Calculated properties

stannite Ag2CdGeSe4 (I-42m) by hybrid DFT (HSE06) => computed smallest direct gap 0.88 eV, computed band gap in the presence of spin-orbit coupling 0.78 eV
GeH2TeO6 (P1) by hybrid DFT (HSE06) => computed smallest direct gap 4.28 eV
ZnAlPS (P3m1) by HSEsol => computed smallest direct gap 2.94 eV, density ρ 3.26 g/cm^3, decomposition energy (negative if stable) 0 meV atom⁻¹
Cs2SiI6 (Fm-3m) by hybrid DFT (HSE06) => computed smallest direct gap 1.01 eV
TaNbO2I4 (Pmn21) by hybrid DFT (HSE06) => computed smallest direct gap 1.88 eV, computed band gap in the presence of spin-orbit coupling 1.72 eV, density ρ 5.63 g/cm^3, decomposition energy (negative if stable) 17 meV atom⁻¹
Rb4Mg3Cl10 (I4/mmm) by hybrid DFT (HSE06) => computed smallest direct gap 6.40 eV
Sn3Ge5O12 (R-3) by hybrid DFT (HSE06) => computed smallest direct gap 3.93 eV, computed band gap in the presence of spin-orbit coupling 3.44 eV
MgInO(PO4) (Pnma) by hybrid DFT (HSE06) => computed smallest direct gap 5.18 eV, computed band gap in the presence of spin-orbit coupling 5.09 eV
Zn3Ti2O7 (Cmc21) by hybrid DFT (HSE06) => computed smallest direct gap 4.30 eV
CsK5Mg6F18 (Cmcm) by hybrid DFT (HSE06) => computed smallest direct gap 8.69 eV
Cs6Ag3BiTa2Te12 (C2/c) by hybrid DFT (HSE06) => computed smallest direct gap 0.84 eV, computed band gap in the presence of spin-orbit coupling 0.78 eV
SrBe4O5 (C2) by HSEsol => computed smallest direct gap 6.07 eV, density ρ 3.61 g/cm^3, decomposition energy (negative if stable) 25 meV atom⁻¹